| Crystal | Space group | System | Functional | Ionization energy [eV] | experiment |
|---|---|---|---|---|---|
| TaVO5 (100) | Pmn2_1, no. 31 | slab thickness = 9.4 Å | HSEsol | 7.70 | - |
| alpha-Al2O3 | R-3c | (0001) surface, 4.3 Å film | DFT-LDA | 5.98 | - |
| BiSbSe2Te | C2/m | sheet, 1 layer | PBE0@PBE | 6.19 | - |
| rock-salt PbTe (001) | - | slab thickness = 16.1 Å | vdW-DF-cx | 4.64 | PbTe (Fm-3m): ionisation energy = 5 eV (sum of gap and electron affinity) |